First-principles data

triclinic Cu₂SrSiS₃Se (space group P1) by DFT-r2SCAN -> static permittivity 10.6
orthorhombic InScO₃ (space group Pna2₁) by DFT-PBEsol -> static permittivity 19.3